First-principles data

- NbO8TaV2 (space group Imm2): DFT (PBEsol) electronic density of states near the Fermi level (within about 0.4 eV) 0.382 states/eV per atom, spin polarization near the Fermi level 83.13 %, maximum local spin moment 1.682 μB, excess enthalpy over a mechanical mixture of I41md VNbO4 and I41md VTaO4 0.063 meV/atom
- NbS2Se2W (space group P-6m2): GFN1-xTB (tight binding) electronic density of states near the Fermi level (within about 0.4 eV) 0.583 states/eV per atom
- ordered W0.125Mo0.875N (space group P-6m2), B_{N} (site 4 of 4), 12.5% B doping: DFT (PBE) (remark: doubtful: the average over energy may be far from the value at the Fermi level itself, and can even change the other way) electronic density of states near the Fermi level (within about 0.4 eV) 0.363 states/eV per atom
- 4H-niobium diselenide: rev-vdW-DF2 (remark: doubtful) electronic density of states near the Fermi level (within about 0.4 eV) 0.705 states/eV per atom
- Mo2Nb2W (space group Fmm2): revPBE electronic density of states near the Fermi level (within about 0.4 eV) 0.637 states/eV per atom
- Sr2Hf2Pb2Bi (space group Cc): PW91 electronic density of states near the Fermi level (within about 0.4 eV) 0.726 states/eV per atom
- ordered Ta0.2Nb0.8N (space group P-6m2), neutral V_{N} (site 2 of 3), 40-atom supercell: r2SCAN meta-GGA electronic density of states near the Fermi level (within about 0.4 eV) 0.202 states/eV per atom
- face-centered cubic gold, Cu_{Au}, substitution level 1/27: vdW-DF (remark: doubtful) electronic density of states near the Fermi level (within about 0.4 eV) 0.324 states/eV per atom
- CoOPdS (space group R3m), F_{O}, substitution level 1/7: LAK electronic density of states near the Fermi level (within about 0.4 eV) 0.242 states/eV per atom
- NaFeAs (sodium iron arsenide) (space group P4/nmm), Cu_{Fe}, 25% Cu doping: DFT (PBEsol) (remark: doubtful: the cells may be in different spin or electronic states, so their differences needn't come from the stated change) electronic density of states near the Fermi level (within about 0.4 eV) 0.575 states/eV per atom, spin polarization near the Fermi level -20.02 %, total magnetic moment per cell 2.477 μB, maximum local spin moment 1.976 μB
- fluorite-type Al2Cu, Ge_{Al}, 6.25% Ge doping: r2SCAN meta-GGA electronic density of states near the Fermi level (within about 0.4 eV) 0.262 states/eV per atom
- ordered Hf0.25Ti0.75Si2 (space group C222): PW91 electronic density of states near the Fermi level (within about 0.4 eV) 0.343 states/eV per atom
- beta-titanium trichloride (space group P63/mcm): DFT (PBE) (remark: doubtful) electronic density of states near the Fermi level (within about 0.4 eV) 0.479 states/eV per atom
- Hg5STe4 (space group R3m), Cl substituting for Te (site 3 of 4), 25% Cl: TPSS electronic density of states near the Fermi level (within about 0.4 eV) 0.245 states/eV per atom
- Pt6SnZn (space group P4/mmm), Ga_{Zn}, substitution level 1/4: WC electronic density of states near the Fermi level (within about 0.4 eV) 0.609 states/eV per atom
- PTi2 (space group P-62m), neutral Ti_{P} (site 1 of 2), 27-atom supercell: DFT (PBEsol) electronic density of states near the Fermi level (within about 0.4 eV) 0.846 states/eV per atom
- LiPd2Sn (space group Fm-3m), neutral V_{Pd}, 32-atom supercell: DFT (PBE) electronic density of states near the Fermi level (within about 0.4 eV) 0.394 states/eV per atom
- Ba3HfO9Pb2 (space group P4/mmm): DFT (PBE) electronic density of states near the Fermi level (within about 0.4 eV) 0.071 states/eV per atom
- MoP (molybdenum phosphide) (space group P3m1), neutral O_{i}, 36-atom simulation cell, +1.2% equibiaxial strain parallel to (0001): AM05 electronic density of states near the Fermi level (within about 0.4 eV) 0.399 states/eV per atom
- fcc copper, neutral O_{i}, 27-atom supercell: DFT (PBE) electronic density of states near the Fermi level (within about 0.4 eV) 0.284 states/eV per atom
- BiPd2Sb (space group P-6m2): r2SCAN meta-GGA electronic density of states near the Fermi level (within about 0.4 eV) 0.482 states/eV per atom
- cubic Laves phase Fe2Hf, Mn_{Fe}, 25% Mn doping: DFT (PBE) electronic density of states near the Fermi level (within about 0.4 eV) 0.892 states/eV per atom, spin polarization near the Fermi level 14.40 %, total magnetic moment per cell 5.959 μB, maximum local spin moment 1.918 μB
- MoS3SeTa (space group P3m1): r²SCAN+rVV10 electronic density of states near the Fermi level (within about 0.4 eV) 0.327 states/eV per atom
- NbSe4Sn (space group P-3m1), neutral V_{Sn}, 24-atom supercell: r2SCAN meta-GGA electronic density of states near the Fermi level (within about 0.4 eV) 0.669 states/eV per atom